{"compound": "an O vacancy in amorphous InGaZnO4 (cooled at 270 K/ps)", "method": "HISS + transition-state theory with r2SCAN prefactors", "remark": "a learned potential made the glass; not checked against measurements", "standard deviation over samples of the activation energy of the defect's diffusivity at charge +2, 100 to 400 °C [eV]": 0.40}
{"compound": "oxygen vacancy in amorphous In–Ga–Zn–O (In:Ga:Zn = 1:4:1)", "method": "HSE06 + transition-state theory with r2SCAN prefactors", "remark": "a learned potential made the glass; not checked against measurements", "standard deviation over samples of the activation energy of the defect's diffusivity at charge +2, 100 to 400 °C [eV]": 0.37}